Simulation summary

| formula | space group | method | result |
|---|---|---|---|
| NaTlCl4 | I41/a | r2SCAN+rVV10 | volume per atom 25.9 Å3/atom |
| NaHI2 | Pnma, #62 | r2SCAN+rVV10 | energy above hull (E_hull) 38 meV/atom; cohesive energy of the solid 2.29 eV/atom; mass per unit volume 3.74 g/cm3; ΔHf (incl. SOC) -0.686 eV/atom |
| Sr3SnN | C2/m, #12 | HSE06 | calculated direct gap Eg^dir 0.71 eV; calculated band-gap energy (incl. SOC) 0.43 eV; calculated minimum vertical band gap in the presence of SOC 0.64 eV |
| Ca2AgSn | Fm-3m, #225 | r²SCAN | heat of formation -0.57 eV/atom |